Computed values

formula  space group  method  result  experimental value
ZrIn<sub>16</sub>Sc<sub>15</sub>S<sub>48</sub>  P1  r2SCAN+rVV10  calculated density 3.69 g/cm^3; energy above the lowest-energy combination of other phases 62 meV per atom; cohesive energy 4.66 eV per atom  -
RhNi<sub>3</sub>Si<sub>2</sub>  Pmc2<sub>1</sub>  r2SCAN  calculated density 8.09 g/cm^3; energy above the lowest-energy combination of other phases -3 meV per atom; cohesive energy 5.42 eV per atom; DOS at E<sub>F</sub> 0.29 per eV per atom  -
Co<sub>7</sub>Mn<sub>9</sub>  Pm-3m  r2SCAN  calculated density 7.96 g/cm^3; energy above the lowest-energy combination of other phases 56 meV per atom; cohesive energy 4.03 eV per atom; DOS at E<sub>F</sub> 0.62 per eV per atom  -
Sn<sub>3</sub>PtBa  I4mm  r2SCAN+rVV10  calculated density 8.56 g/cm^3; energy above the lowest-energy combination of other phases -70 meV per atom; cohesive energy 4.51 eV per atom; DOS at E<sub>F</sub> 0.34 per eV per atom  -
Ni<sub>7</sub>ZnBi<sub>16</sub>O<sub>48</sub>  C2/m  r2SCAN+U  calculated density 8.38 g/cm^3; energy above the lowest-energy combination of other phases 17 meV per atom; DOS at E<sub>F</sub> 0.02 per eV per atom  -
Ga<sub>3</sub>O<sub>3</sub>N  Ima2  r2SCAN  calculated density 6.24 g/cm^3; energy above the lowest-energy combination of other phases 66 meV per atom; cohesive energy 4.69 eV per atom  -
Ni<sub>3</sub>La<sub>7</sub>  P6<sub>3</sub>mc  r2SCAN  calculated density 6.71 g/cm^3; energy above the lowest-energy combination of other phases -7 meV per atom; cohesive energy 4.35 eV per atom; DOS at E<sub>F</sub> 0.95 per eV per atom  -
Tl<sub>3</sub>Dy<sub>5</sub>  I4/mcm  r2SCAN  calculated density 10.33 g/cm^3; energy above the lowest-energy combination of other phases 30 meV per atom; DOS at E<sub>F</sub> 0.54 per eV per atom  -
MgCu<sub>2</sub>GeTe<sub>4</sub>  I-42m  r2SCAN  calculated density 5.36 g/cm^3; energy above the lowest-energy combination of other phases 27 meV per atom; cohesive energy 3.14 eV per atom  -
CoPb<sub>15</sub>S<sub>48</sub>  Cm  r2SCAN+rVV10  calculated density 4.75 g/cm^3; energy above the lowest-energy combination of other phases 100 meV per atom; cohesive energy 3.35 eV per atom  -
Bi<sub>3</sub>SmO<sub>4</sub>Cl<sub>4</sub>  Pmm2  HSE06  calculated density 6.89 g/cm^3; energy above the lowest-energy combination of other phases -14 meV per atom  -
Pb<sub>3</sub>BaTe<sub>4</sub>  Cmmm  r2SCAN+rVV10  calculated density 7.23 g/cm^3; energy above the lowest-energy combination of other phases 29 meV per atom; cohesive energy 3.56 eV per atom  -
černýite (SnCdCu<sub>2</sub>S<sub>4</sub>)  -  r2SCAN+rVV10  calculated density 4.83 g/cm^3; cohesive energy 3.70 eV per atom  density = 4.77 g/cm³ (tetragonal, calculated from X-ray cell)
BeZnSi<sub>2</sub>N<sub>4</sub>  Pc  r2SCAN+rVV10  calculated density 4.19 g/cm^3; energy above the lowest-energy combination of other phases 30 meV per atom; cohesive energy 5.51 eV per atom  -
InAu<sub>3</sub>Ca<sub>3</sub>  Pnma  PBEsol  calculated density 8.26 g/cm^3; energy above the lowest-energy combination of other phases -6 meV per atom; DOS at E<sub>F</sub> 0.46 per eV per atom  -
La<sub>4</sub>Ra<sub>3</sub>O<sub>9</sub>  Cc  r2SCAN  calculated density 7.68 g/cm^3; energy above the lowest-energy combination of other phases 64 meV per atom; cohesive energy 6.06 eV per atom  -